Within r2SCAN+rVV10, a surface Ti atom (bonded to 8 Si, and to I of the adsorbate; 0.1 Å above the adsorbate-free surface's top heavy atom; one of 2 alike) beside intact adsorbed HfI4 on pristine C54 TiSi2(001) (adsorbed at an areal density of 0.64/nm²) (remark: the thin slab distorts; the surface is metastable, as it has a lower form) is found to have a Ti-Si bond length (min) of 2.59 Å, a longest Ti–Si bond of 2.86 Å and an interatomic distance of the Ti-I bond (substrate to adsorbate) of 2.94 Å.